First-principles data

compound	system	method	remark	H 1s AO contribution to the ionized MO (vertical ionization) [%]	Ni 3d AO contribution to the ionized MO (vertical ionization) [%]	N 2p AO contribution to the ionized MO (vertical ionization) [%]	Ni 4s AO contribution to the ionized MO (vertical ionization) [%]	root-mean-square orbital radius r_rms of the electron removed by vertical ionization [Å]
gaseous NiH(dmamp)	name: (1-dimethylamino-2-methyl-2-propoxo)hydridonickel	ωB97M-V//ωB97X-D3(BJ)	spin-contaminated	30	28	16	15	1.7